Simulation summary

We ran r2SCAN molecular dynamics on the recoil ejection of AlF from the surface of restructured form of amorphous Al2O3 with OH, subsequently with OH swapped for F at 5.4/nm² (outward-normal kick to AlF (2× Al-O, 2× Al-F surface bonds, Al at −1.39 Å relative to the highest atom), 1.11 nm² cell area, 0 K, one trajectory, 12.31 eV recoil, fragment comprising the kicked atoms and ligands that remained bound to them, less any that dissociated) (remark: a learned potential made the glass) and found that its retarding force on the leaving fragment at 7.52 fs is 4.12 eV/Å, its retarding force on the leaving fragment at 15.11 fs is 4.52 eV/Å, its retarding force on the leaving fragment at 24 fs is 5.45 eV/Å, its retarding force on the leaving fragment at 35.63 fs is 5.54 eV/Å, its retarding force on the leaving fragment at 51.49 fs is 0.67 eV/Å and its retarding force on the leaving fragment at 73.99 fs is 1.96 eV/Å.
We ran r2SCAN molecular dynamics on the recoil ejection of HfCl3 from the surface of initially bare amorphous HfO2, then modified (added HCl: 5.0 per nm²) (kick along the outward normal to the group HfCl3 as a whole with ligands that it shared with its neighbours, which has 3 Hf-O and 2 Cl-Hf bonds to the surface and whose Hf lies 2.27 Å below the highest atom, 1.19 nm² cell at 0 K, one trajectory after a recoil of 11.77 eV, the departing fragment being the kicked atoms with any ligands that hung on them, less any that have broken away) (remark: may be off, as the trajectory didn't conserve energy well; a learned potential made the glass) and found that its retarding force on the leaving fragment at 19.3 fs is 6.06 eV/Å, its retarding force on the leaving fragment at 40.3 fs is 5.87 eV/Å, its retarding force on the leaving fragment at 66.97 fs is 3.70 eV/Å, its retarding force on the leaving fragment at 98.47 fs is 0.55 eV/Å, its retarding force on the leaving fragment at 137.47 fs is 2.09 eV/Å and its retarding force on the leaving fragment at 183.97 fs is 0.02 eV/Å.